Crystal; Symmetry; System; Theory; Calculated Eg [eV]; experiment
C1 Ge3 Pb2; #8; at 4 GPa; HSE06; 0.00; -
Al1 Lu1 O3; #187; -; DD-r²SCANH; 5.64; -
SrPbSe2; R-3m; on the lattice of BaPbSe2; PBEsol; 1.38; -
Ga1 In1 S1 Se1; #156; +1.5% biaxial strain in the (0001) plane, other dimensions held; HSE06+D3(BJ); 1.19; -
zinc-blende CdSe; #216; -1.5% biaxial strain in the (111) plane; PBE0; 1.87; unstrained CdSe (zincblende, F-43m): band gap 1.7 eV (300 K)
Pd3 Pt2; #139; -; LDA; 0.00; -
zinc-blende HgTe; -; +2% uniaxial strain along [111]; HSE06; 0.00; unstrained HgTe (zincblende, F-43m): band gap 0.0 eV (298 K, zero-gap, direct)
Cu2GaAlS4; I-42m; -; MVS; 1.76; -